DFT results

With r2SCAN, we obtain for the screw-type threading dislocation in hexagonal AlN (P63mc, hexagonal) (Burgers vector [0001], line along [0001], core structure: double 6 ring, with bonds between like atoms, dipole array with cores 19 Å apart) (remark: not checked against measurements) a shortest Al-N bond (at the core) of 1.81 Å, a longest Al-N bond (at the core) of 2.09 Å, a Al-Al bond length (at the core) of 2.30 Å and a N-N bond length (at the core) of 1.56 Å.